Simulation summary

| Crystal | System | Theory | Remark | Result |
|---|---|---|---|---|
| (100)-oriented Si$_{0.5}$Ge$_{0.5}$ with a 2×1 surface whose dimer atoms each carry one F | etch step (*Ge)(*Si)SiF2 + H(g) → (*Ge)SiHF2 + *Si• (H• breaking the Si-Si back bond; once the site has reacted with 1 F2), at a site with one Si that starts bonded to F at 1.59, F at 1.59, Si at 2.34 and Ge at 2.38 Å, whose 2.34 Å bond breaks, 1.22 nm² cell | r2SCAN+rVV10 | its k-points omit Γ, so the gap may be too wide; one random arrangement of the alloy | slab HOMO energy vs. vacuum before the reaction step -7.05 eV; vacuum-aligned LUMO level of the starting slab -5.57 eV |
| F-terminated Si(100)-(2×1) (one F per dimer atom) | etch step F2(g) → F (on a further Si) + F (on the site's neighbour Si and the site's own Si), with the surface's Si-Si (the named bond) parted (the first reaction of F2 near the Si-Si back bond of (*Si)2(*SiF)SiF; biaxially strained by -2%), simulation cell of 1.14 nm² | r2SCAN+rVV10 | its k-points omit Γ, so the gap may be too wide | slab HOMO energy vs. vacuum before the reaction step -6.62 eV; vacuum-aligned LUMO level of the starting slab -5.21 eV |
| amorphous Si2N2O with 1.7 NH2, 3.4 OH and 3.4 NH per nm² | reaction NH2* + N2H4 → NHNH2* + NH3 (surface group's replacement), in-plane supercell area of 1.18 nm² | r2SCAN+rVV10 | its edge-sharing tetrahedra may be unusually reactive; one patch of a glass that a learned potential made | ε$_{HOMO}$ of the product slab relative to the vacuum level after removal of any volatile product -5.67 eV; energy of the slab's lowest unoccupied state relative to the vacuum level after reaction and removal of any gas-phase product -1.30 eV; change in outward dipole moment per cell from the pre-reaction to the post-reaction surface (any gaseous product removed) -0.11 e Å |
| β-Si$_3$N$_4$(0001) with respective NH$_2$ and NH surface densities of 6.0 and 6.0 nm⁻² | reaction N-SiH2(NH2)* + NH3 → N-SiH(NH2)2* + H2 (co-reactant's ligand exchange; following N-H* + SiH2(NEt2)2 → N-SiH2(NEt2)* + HNEt2 and then N-SiH2(NEt2)* + NH3 → N-SiH2(NH2)* + HNEt2; the grafted Si is bonded to one NH of the surface), in-plane supercell area of 1.50 nm² | r2SCAN+rVV10 | - | slab HOMO energy vs. vacuum before reaction -4.29 eV; E$_{LUMO}$ − E$_{vac}$ of the slab before reaction -0.54 eV; ε$_{HOMO}$ of the product slab relative to the vacuum level after removal of any volatile product -4.40 eV; energy of the slab's lowest unoccupied state relative to the vacuum level after reaction and removal of any gas-phase product -0.60 eV |
| α-cristobalite SiO2(101) with 4.9 single silanols per nm² | reaction O-H* + B(OiPr)3 → O-B(OiPr)2* + iPrOH (first ligand exchange), 1.63 nm² cell | r2SCAN+rVV10 | - | ε$_{HOMO}$ of the product slab relative to the vacuum level after removal of any volatile product -7.11 eV; energy of the slab's lowest unoccupied state relative to the vacuum level after reaction and removal of any gas-phase product -1.22 eV; change in outward dipole moment per cell from the pre-reaction to the post-reaction surface (any gaseous product removed) 0.33 e Å |
| Br-terminated Ge(111) (one Br per surface Ge atom) | etch step (*Ge)3GeBr + Br2(g) → (*Ge)2GeBr2 + *GeBr (Br2 breaking the Ge-Ge back bond), simulation cell of 1.25 nm² | r2SCAN+rVV10 | its k-points omit Γ, so the gap may be too wide | slab HOMO energy vs. vacuum before the reaction step -5.82 eV; vacuum-aligned LUMO level of the starting slab -4.51 eV |
| (0001)-oriented AlN whose top aluminum layer is 75% OH-capped and 25% H$_2$O-capped | etch step *Al + *OH + HI(g) → *Al-I + H2O(g) (HI turning OH into H2O), simulation cell of 1.00 nm² | r2SCAN+rVV10 | one edge is a state of the slab's back; other bonds change too; the polar slab has an unscreened field; the surface is metastable, as it has a lower form | position of the slab's highest occupied electronic level after the step and loss of any gaseous product (vacuum level set to zero) -6.42 eV; slab LUMO energy vs. vacuum after reaction, with any gas-phase product removed -3.72 eV |